DFT results

According to harmonic transition-state theory on rev-vdW-DF2, the reaction Rh(cod)(Cp)* + O* → Rh(cyclo[CCHCHCHCH])(cod)* + OH* on Rh(211) precovered with 7.9 O per nm² (1.78 nm² cell, cod: 1,5-cyclooctadiene) (remark: this method missed its lab check on clean surfaces' barriers; the surface itself rearranges; the layer rearranges into a higher form than its reference, and a lower one may exist; an adsorbate's ring lies on the surface, and has nearly left its metal; may be too fast, as any rise to the separated fragments isn't counted) has a base-10 logarithm of the per-site forward rate constant in s⁻¹ at 200 °C and unit coverages of 5.4, a base-10 logarithm of the per-site forward rate constant in s⁻¹ at 300 °C and unit coverages of 6.8 and a base-10 logarithm of the per-site forward rate constant in s⁻¹ at 400 °C and unit coverages of 7.7.